Formula & Space group & Theory & Result & lab value \\
\hline
BiRbS6Th2 & C2/m, no. 12 & HSE06+D3 & theoretical least direct gap 3.12 eV; density 5.14 g/cm³; energy above competing phases 172 meV/atom & - \\
Fe2V4O13 & P4/mmm & r2SCAN+U & density 2.05 g/cm³ & Fe2V4O13 (phase not stated): density = 3.12 g/cm³ (crystalline phase) \\